DFT results

HSE06 hybrid DFT predicts that the (100) Nb₈Ni surface (I4/mmm, No. 139) (film thickness 19.1 Å) has a density of states within about 0.2 eV of the Fermi energy of 0.766 states/eV per atom.

MS2 gives HfZrTi₄N₆ (Cm, No. 8) a calculated band gap of 0.00 eV.